Computed values

| Compound | Symmetry | Theory | Remark | E_form [eV atom⁻¹] |
|---|---|---|---|---|
| CsNa₂TaS₄ (cesium sodium tantalum sulfide) | #121 | HSE | - | -1.32 |
| intermetallic AlLa₂ | #123 | DFT-LDA | doubtful: it includes the strain energy of another functional's geometry | -0.19 |
| Re₂S₅TeW | #8 | HSE06+D3(BJ) | - | -0.54 |
| CsNa₂Au₃Br₆ (cesium sodium gold bromide) | #12 | GGA-PBEsol | - | -0.89 |
| Ge2Sn2S3Se | R3m | GGA-PBEsol | - | -0.36 |
| SrIrGe₂ (strontium iridium germanide) | #166 | DFT-LDA | - | -0.57 |
| MoNiCu2 | P4mm | r²SCAN | - | 0.08 |
| PbIrF₆ (lead iridium fluoride) | #148 | HSE | - | -1.95 |
| HfZrTiSe5S | Cm | HSE06+D3(BJ) | - | -1.48 |
| Pb₄S₄SeSr | #44 | HSE | - | -0.93 |
| LiBaInSb2 | I-4m2 | MS2 | doubtful: it includes the strain energy of another functional's geometry | -0.70 |
| intermetallic ScHfIr₂ | #65 | r²SCAN+SOC | doubtful: it includes the strain energy of another functional's geometry | -1.09 |